DFT results

Ge–Ge bond oxidation in GeH(GeH3)(OH)-GeH3 (a germanium cluster model) by H2SO5 in aqueous solution, 3 additional explicit water molecules, 1 M preassociated etchant, stepwise oxidation by ωB97M-V/SMD//B3LYP-D4 (remark: this method missed its lab check; probably too high, as this functional overestimates saddles with a long O-O bond) => electronic energy of the third transition state relative to the separated reactants (2 Ge-O bonds form, Ge-Ge breaks and O-O breaks) 55.4 kJ/mol
water attack on the SiN_x model cluster SiF3-NHSiH3 in the aqueous phase with rupture of the Si–N bond, A-type (associative) path, +1 explicit H2O, neat water by ωB97M-V/SMD//B3LYP-D4 (remark: this method missed its lab check; no saddle was found, so a constrained structure stands in for it) => electronic energy of the third transition state (Si–N bond breaking) with respect to the separated reactants -43.8 kJ mol⁻¹